Crystal, Symmetry, Theory, Result
tetragonal Nb2PbK2O7, I4/mmm, r²SCAN, "electrons per atom (filled shells, K 3p) 6.0; band centre from the valence band top (filled shells, K 3p) -12.11 eV; electrons per atom (filled shells, Pb 6s) 1.9; band centre from the valence band top (filled shells, Pb 6s) -5.49 eV; electrons per atom (filled shells, Pb 6p) 0.8; band centre from the valence band top (filled shells, Pb 6p) -3.21 eV"
rhombohedral CrSc3Na3Te8, R-3m, r2SCAN+rVV10, "electrons per atom (filled shells, Sc 3d) 1.7; electrons per atom (filled shells, Cr 3d) 4.8; band centre from the Fermi level (filled shells, Cr 3d) -1.71 eV; electrons per atom (filled shells, Te 5s) 1.8; band centre from the Fermi level (filled shells, Te 5s) -10.47 eV; electrons per atom (filled shells, Te 5p) 4.7"
Sc3RhAl3Sn2, P-62m, r²SCAN, "electrons per atom (filled shells, Sc 3d) 1.9; band centre from the Fermi level (filled shells, Sc 3d) -2.13 eV; electrons per atom (filled shells, Rh 4d) 8.4; band centre from the Fermi level (filled shells, Rh 4d) -3.20 eV; electrons per atom (filled shells, Al 3p) 2.3; band centre from the Fermi level (filled shells, Al 3p) -3.73 eV"
orthorhombic SnAuSc4N, Cmcm, r²SCAN, "electrons per atom (filled shells, Sn 5p) 3.5; band centre from the Fermi level (filled shells, Sn 5p) -2.14 eV; electrons per atom (filled shells, N 2p) 4.2; band centre from the Fermi level (filled shells, N 2p) -4.15 eV"
monoclinic Cr5Se8, C2/m, r²SCAN, "electrons per atom (filled shells, Cr 3d) 4.8; band centre from the Fermi level (filled shells, Cr 3d) -2.09 eV; electrons per atom (filled shells, Se 4p) 4.5; band centre from the Fermi level (filled shells, Se 4p) -2.79 eV"
orthorhombic PtPd2Ni2, Immm, r²SCAN, "electrons per atom (filled shells, Ni 3d) 8.7; band centre from the Fermi level (filled shells, Ni 3d) -2.00 eV; electrons per atom (filled shells, Pd 4d) 9.3; band centre from the Fermi level (filled shells, Pd 4d) -2.99 eV; electrons per atom (filled shells, Pt 5d) 9.0; band centre from the Fermi level (filled shells, Pt 5d) -3.71 eV"
orthorhombic Al4Rh2LaSr, Amm2, r²SCAN, "electrons per atom (filled shells, Al 3p) 2.2; band centre from the Fermi level (filled shells, Al 3p) -2.68 eV"
trigonal VCuRb2Br6, P-3m1, r2SCAN+U+rVV10, "electrons per atom (filled shells, Br 4p) 5.5; band centre from the Fermi level (filled shells, Br 4p) -3.22 eV"
monoclinic RhCa3C4, C2/m, r²SCAN, "electrons per atom (filled shells, Rh 4d) 8.6; band centre from the Fermi level (filled shells, Rh 4d) -2.58 eV; electrons per atom (filled shells, C 2p) 3.4; band centre from the Fermi level (filled shells, C 2p) -5.02 eV"
C10H2Ag4O8, P21/c, r2SCAN+rVV10, "electrons per atom (filled shells, O 2p) 4.7; band centre from the valence band top (filled shells, O 2p) -4.27 eV"
triclinic C10H8Cl2CoN2, P-1, r2SCAN+rVV10, "electrons per atom (filled shells, N 2p) 3.4; band centre from the valence band top (filled shells, N 2p) -5.29 eV; electrons per atom (filled shells, H 1s) 0.7; band centre from the valence band top (filled shells, H 1s) -6.55 eV; electrons per atom (filled shells, Co 3d) 7.3; band centre from the valence band top (filled shells, Co 3d) -2.22 eV"
monoclinic Bi5Ba5O13, C2, r²SCAN, "electrons per atom (filled shells, Ba 5p) 5.9; band centre from the valence band top (filled shells, Ba 5p) -12.33 eV; electrons per atom (filled shells, Bi 6s) 1.5; band centre from the valence band top (filled shells, Bi 6s) -9.13 eV; electrons per atom (filled shells, Bi 6p) 1.5; band centre from the valence band top (filled shells, Bi 6p) -4.27 eV"